HSE06 predicts that MgZrTe2 (space group P63/mmc) (at 2 GPa) has a theoretical E_gap of 0.49 eV.
HSE06 gives H4CrO2Cl2 (space group C2/m) (spins up-up-down) a magnetization M of 0.15 μ_B/atom.
PBEsol predicts that SnGa2BaO6 (space group #123) has a formation energy of -1.71 eV atom⁻¹.
HSE06 predicts that GaAl5Ag12 (space group #189) has a volume of 16.8 Å³ per atom.
PET-OMat-S (machine-learned potential) predicts that MnB (space group Cmcm) (-1.6% biaxial strain in the (010) plane) has a strain-induced change in total energy of 6.608 meV/atom and a direction-averaged in-plane stress σip (positive for tension) of -7.713 GPa.
PBEsol predicts that MnTbSb2 (space group #129) ((001)-plane biaxial strain: +1.2%) has a unit-cell edge length a of 4.298 angstrom, a c lattice constant of 9.792 angstrom, a mass density of 8.397 g/cm3, a mean nearest-neighbour distance of 2.889 angstrom, a distance from manganese to the closest atom in its first coordination shell of 2.668 angstrom and a maximum first-shell Mn–neighbour separation r_max of 3.314 angstrom.
PBEsol gives CdHgZn2S4 (space group Pm) a bulk modulus B of 68 GPa.
SevenNet-0 (machine-learned potential) predicts that Al2ZnW (space group #119) has a formation energy of -0.09 eV atom⁻¹.